DFT results

| formula | case | method | remark | reaction energy for chemisorption from the gas, with reaction at the surface (negative = exothermic) [eV] |
|---|---|---|---|---|
| F2 adsorbed on Si-CH3-terminated a-SiO2 (4.1 Si-CH3 nm⁻²) | coverage 0.69 per nm², reacted: split into F (on Si) and CH3F (with CH3 from the surface, unbound), 1 F-F bond opened | RPBE-D3//r²SCAN+rVV10 | not checked against measurements; one small patch, and a learned potential made the glass; other products may be lower | -6.00 |